Calculated properties

formula; system; theory; remark; mean high-frequency relative permittivity
polar orthorhombic (Pca21) ZrO2 with Gd on 3.12% of the cation sites, Sc on 3.12% of the cation sites and compensating vacancies on 1.56% of the O sites; stress-free, one quasi-random Zr30GdScO63 cell; LDA; not checked against measurements; 5.42
Pca2₁ Hf0.5Zr0.5O2 with 3.12% Sr on cation sites, compensated by vacancies on 1.56% of O sites; stress-free, one quasi-random Zr16Hf15SrO63 cell; HSE06; not checked against measurements; 4.50
t-phase HfO2 (space group P42/nmc) with 3.12 cation% In and 3.12 cation% Ta; stress-free, one quasi-random Hf30InTaO64 cell; r2SCAN+rVV10; "not checked against measurements; the cell is held, and may deform if free"; 4.77
HfO2 (polar orthorhombic, No. 29) doped with Sc and P on 9.38% and 9.38% of the cation sites respectively; stress-free, one quasi-random Hf26Sc3P3O64 cell; LDA; not checked against measurements; 4.94
tetragonal (P42/nmc) phase of Hf0.5Zr0.5O2 doped with Ca on 6.25% of cation sites, with 3.12% of the O sites vacant for charge compensation; clamped to the polar phase's (111) plane at -2% biaxial strain, in its own lowest orientation, one quasi-random Hf15Zr15Ca2O62 cell; LDA; "not checked against measurements; the tetragonal cell is distorted, and is tetragonal only on average"; 5.19
tetragonal (P42/nmc) phase of ZrO2 doped with Tm on 12.5% of cation sites, with 3.12% of the O sites vacant for charge compensation; stress-free, one quasi-random Zr28Tm4O62 cell; HSE06; not checked against measurements; 4.60
tetragonal (P42/nmc) phase of ZrO2 doped with Ca on 3.12% of cation sites, with 1.56% of the O sites vacant for charge compensation; clamped to the polar phase's (111) plane at -2% biaxial strain, in its own lowest orientation, one quasi-random Zr31CaO63 cell; PBEsol; not checked against measurements; 5.49
P21/c HfO2 with 6.25% of the cations replaced by In and 6.25% by Nb; stress-free, one quasi-random Hf28In2Nb2O64 cell; PBEsol; not checked against measurements; 5.08